Computed values

transition state in the aqueous cleavage of the Zr-N bond of ZrF3-NH2 (a cluster model of the oxidised surface of a nitride of Zr) by water, 3 further explicit waters, in pure water, hydrolysis; at this point: Zr-N breaks; B3LYP-D4/C-PCM; Zr–N_LG distance (LG: leaving group) 2.998 angstrom; magnitude of the imaginary frequency ν‡ 154 cm⁻¹
product complex of the gas-phase ligand exchange Zr(N(CH3)2)4 + Al(CH3)3 → Zr(N(CH3)2)3(CH3) + Al(N(CH3)2)(CH3)2, singlet spin state; ωB97X-D3(BJ); d(Zr–N) for the bond broken by the reaction 2.41 angstrom; Mayer bond order of the Zr–N bond broken in the reaction 0.35; d(Al–C) for the bond broken by the reaction 4.14 angstrom; Mayer bond order of the Al–C bond broken in the reaction 0.00; Zr-C bond distance (bond that forms during the reaction) 2.25 angstrom; Mayer bond order (MBO) of the Zr–C bond created during the reaction 1.14